{"formula": "Ar at the Σ13 (320)[001] symmetric tilt grain boundary in fcc Cu", "case": "substituting for Cu 2.4 Å from the boundary plane, one solute atom per 0.69 nm²", "xc": "r²SCAN", "remark": "this method missed its lab check", "energy change on moving the solute from a substitutional site in bulk Cu to the segregation site [eV]": -1.21}